With HSE06 on r2SCAN geometries, we obtain for an O atom (bonded to 1 In and 2 Ga; 3.01 Å from the defect) at an O vacancy (charge +2; the missing O was bonded to 4 In; nearest metals In at 2.2 Å, In at 2.4 Å, In at 2.6 Å, Ga at 2.7 Å and In at 2.8 Å) in In-Ga-Zn oxide (amorphous, 2:3:1 metal atomic ratio) (remark: such values missed their lab check; a learned potential made the glass) a ¹⁷O quadrupolar coupling constant C_Q of 5.81 MHz.

With HSE06 on r2SCAN geometries, we obtain for an O atom (bonded to 3 Ga; to 3 Ga and 1 Zn without the defect; 2.40 Å from the defect) at an O vacancy (charge +2; the missing O was bonded to 3 Ga; nearest metals Ga at 1.6 Å, Ga at 2.3 Å, Ga at 3.0 Å, Ga at 3.2 Å and Ga at 3.3 Å) in In-Ga-Zn oxide (amorphous, 1:4:1 metal atomic ratio) (remark: such values missed their lab check; a learned potential made the glass; includes a lasting rearrangement of the glass) a ¹⁷O quadrupolar coupling constant C_Q of 6.13 MHz.